Formula, Space group, System, Theory, Remark, Result
pristine (-111) facet of m-ZrO2, -, "C atom (bonded to 3 H and N; C-N 1.46 Å) of intact adsorbed Hf(NMe2)4, 0.75 nm⁻² coverage", PBEsol ΔSCF on r2SCAN+rVV10 geometries, "its lab check passed, but had no case like this", C 1s XPS binding energy referred to the vacuum level of the surface before adsorption and calibrated to a single measured peak 290.60 eV
Ge, "Fd-3m, #227", "ordered alloy with Si on 1 of 8 Ge sites, cell formula Ge7Si, SG P-43m, charge 0, tensile axis [111], other σij = 0", r2SCAN, -, true axial stress σt under 1% tensile strain 1.57 GPa; true axial stress σt under 2.5% tensile strain 3.78 GPa; true axial stress σt under 5% tensile strain 7.09 GPa; true axial stress σt under 7.5% tensile strain 9.97 GPa; true axial stress σt under 10% tensile strain 12.2 GPa; true axial stress σt under 12.5% tensile strain 13.9 GPa
MoF3* on tetragonal MoSi2(110) (Mo/Si termination), -, -, optB88-vdW//rev-vdW-DF2, the same calculation in rev-vdW-DF2 missed its lab check, "E_ads (negative if bound) -4.00 eV; E_form (ref. Mo(s), HF(g), H2(g)) -2.83 eV"
a-SiO2 functionalized with OH at 4.1 groups/nm², -, "O atom (in a molecule with no bond to the surface; bonded to C; accepting an H bond from O) of intact adsorbed EtCOOH, 0.69 nm⁻² coverage", r2SCAN ΔSCF on r2SCAN+rVV10 geometries, "not checked against measurements; one small patch, and a learned potential made the glass; the surface is metastable, as it has a lower form", core-level O 1s binding-energy shift (relative to O bonded to C in gaseous EtCOOH) -0.35 eV; initial-state part of the O 1s shift (relative to O bonded to C in gaseous EtCOOH) 0.62 eV; final-state (screening) part of the O 1s shift (relative to O bonded to C in gaseous EtCOOH) -0.97 eV
hydroxylated wurtzite ZnO(0001) (5.6 bridging OH/nm²), -, "Cl atom (in Cl3Si; bonded to Si; one of 3 alike) of reacted SiCl4 (split into Cl3Si (on O) and Cl (on Zn)), 0.92 nm⁻² coverage", r2SCAN ΔSCF on r2SCAN+rVV10 geometries, not checked against measurements; the slab has an unscreened polarization field; other products may be lower, "Cl 2p3/2 core-level shift (CLS) from the line of Cl bound to Si in gas-phase SiCl4 -3.13 eV; Cl 2p3/2 binding-energy shift excluding final-state relaxation, relative to Cl bound to Si in gaseous SiCl4 -1.98 eV; final-state contribution to the Cl 2p3/2 core-level shift relative to Cl bonded to Si in gas-phase SiCl4 -1.15 eV"
gaseous GeEt⁻, -, "triplet, anion of: ethylgermanium", ωB97X-D3(BJ), -, distance from the germanium centre to a ligand carbon atom 2.062 Å
Si, "Fd-3m, #227", "ordered alloy with B on 1 of 16 Si sites, Si15B (F-43m), uncharged cell, pure shear stress on (111) along [11-2], other stresses zero", HSE06 on r2SCAN geometries, not checked against measurements; earlier instabilities weren't tested, ideal shear strength (estimated at the r2SCAN peak strain) 9.07 GPa
single Nb atom on free-standing graphene with a six-atom hole (one ring), -, -, HSE06+rVV10 on r2SCAN+rVV10 geometries, the same calculation in r2SCAN+rVV10 missed its lab check, "adsorption energy at the most stable site, relative to the isolated atom (positive = bound) 9.12 eV; energy relative to an adatom on the pristine sheet at its deepest site -7.92 eV"
"In-Ga-Zn oxide (amorphous, 1:2:1 metal atomic ratio)", -, "O atom (bonded to 1 In and 2 Ga; 3.47 Å from the defect) at interstitial H (charge -1; as a hydroxyl; nearest metals Zn at 2.5 Å, Zn at 2.5 Å, Zn at 2.5 Å, Ga at 3.2 Å and Ga at 3.2 Å)", HSE06 on r2SCAN geometries, "such values missed their lab check; a learned potential made the glass; metals trap two of the electrons, and in HSE06 such forms are almost never as stable as charge +1; includes a lasting rearrangement of the glass", ¹⁷O quadrupolar coupling constant C_Q 5.98 MHz
bare (110) face of tungsten, -, "reaction HfCl4 → HfCl3* + Cl* at a full inhibitor layer of butylamine (bound by BuNH2 → C4H10N* + ½ H2; 6.1 per nm²), surface cell area 1.48 nm²", optB88-vdW//r2SCAN+rVV10, not checked against measurements, "reaction energy to the adsorbed products, relative to the separated reactants 1.84 eV"
Ru, "P63/mmc, #194", phosphorus substitutional (P_Ru), LAK + defect scattering theory, -, Tr(Δρ0)/(3c) (c → 0) 8.46 μΩ cm per at.%
subsurface interstitial C under the Si-terminated TaSi2(10-12) surface, -, "1.0 C atoms/nm², most stable site up to 2.15 Å deep", r2SCAN+rVV10 on rescaled rev-vdW-DF2 geometries, the same calculation in rev-vdW-DF2 missed its lab check on pure metals, C absorption energy relative to CH4(g) − 2 H2(g) (negative if exothermic) 2.54 eV; ΔE vs. C(ads) 0.46 eV
Σ17 [001](410) STGB of an fcc copper bicrystal, -, -, r2SCAN, not checked against measurements, separation energy 2.79 J m-2
bare RuAl(110), -, "N atom (bonded to 2 C and Sn; one of 2 alike) of intact adsorbed Sn(NMe2)4, coverage 1.00 per nm²", RPBE ΔSCF on r2SCAN+rVV10 geometries, "not checked against measurements; partly dissociated, with a bond stretched by over 18%; at best metastable, as a reacted form is lower", "Fermi-referenced nitrogen 1s binding energy plus the adsorbate-free surface's work function, minus the 1s binding energy of nitrogen bonded to 2 C and Sn in gaseous Sn(NMe2)4 -1.00 eV"
Si32P4O74 supercell representing PSG with Si/P = 8, -, "reaction Si-O + NH3 → Si-NH2 + H-O of one molecule with one Si-O bond, attack on Si bonded to 4 O, cleaving one typical 1.6 Å bond to O that bridges 2 Si at 161°", r2SCAN+rVV10, this method missed its lab check on reaction energies; the glass is a bond-switching model; other bonds change too; the attacked bond doesn't fully break, "ΔrE relative to the infinitely separated molecule and glass, negative if exoergic 0.72 eV"
aqueous [Sn(H2O)6]⁴⁺, -, "octahedral, singlet", B3LYP-D4/C-PCM with no outer waters, -, length of the O–H bond to the most positive H atom 0.980 Å; zero-point energy 399.6 kJ mol⁻¹; Sn coordination number 6